Calculated properties

Crystal & Symmetry & System & Theory & Result \\
\hline
lithium nickel oxide & C2/m & bands: r2scan, kelvin: 600 & r2SCAN+DMFT on the frontier bands at 600 K, paramagnetic & persistent local magnetic moment along one axis in the paramagnetic state (frontier-band DMFT) 1 μB \\
iron boride Fe3B4 & Immm & - & r2SCAN meta-GGA & shear modulus 163 GPa; E 405 GPa \\
Mn8Co & I4/mmm & - & r2SCAN meta-GGA & hyperbolic bandwidth 0.00 eV; metric chroma (C*) 4; L* value 72; CIE a* 1; colour coordinate b* 4; plasma energy (minimum over polarisation directions) 3.24 eV \\
Pt2TlSb3 & Pm & - & r2SCAN meta-GGA & magnetic moment 0.0 Bohr magnetons per atom \\
titanium aluminum oxide Ti3AlO & Cmcm & (130) surface plane & r2SCAN meta-GGA & surface formation energy 1.8 J/m² \\
La3Mg2Ga9 & Immm & - & r2SCAN meta-GGA & E_form -0.6 eV/atom \\
MoCr2 intermetallic & Fd-3m & (111) surface plane, treated as non-magnetic & r2SCAN+rVV10 & surface formation energy 3.9 J/m² \\
Er4O4S3 & Amm2 & - & r2SCAN+rVV10 & atomic volume 16 Å³ per atom \\
HfSBr & Pmmn & - & r2SCAN+rVV10 & calculated density 6.84 g cm⁻³; formation energy with respect to competing phases 23 meV per atom; cohesive energy per atom 5.42 eV/atom; D(E_F) 0.33 per eV per atom \\
orthorhombic MgGeN2 & Pna21 & - & r2SCAN+rVV10 & maximum M_2 (longitudinal acoustic mode) 2.05 10⁻¹⁵ s³/kg; max. Brillouin FOM (n⁷p²/ρv) 46.0 10⁻⁹ m² s/kg; orientation-averaged dn/dp -3.27 10⁻³ per GPa; stress-optical constant C_max 4.28 per TPa \\
manganese iron germanide MnFe2Ge3 & Cmmm & compare: mixture & DFT (PBEsol) & V_0 (PBEsol) 14.04 Å³ per atom; formation energy calculated with the PBEsol functional -0.183 eV/atom; largest atomic magnetic moment calculated with the PBEsol functional 1.72 μB \\
tantalum niobium boride Ta4NbB6 & Cmmm & - & r2SCAN meta-GGA & bulk modulus B 301 GPa \\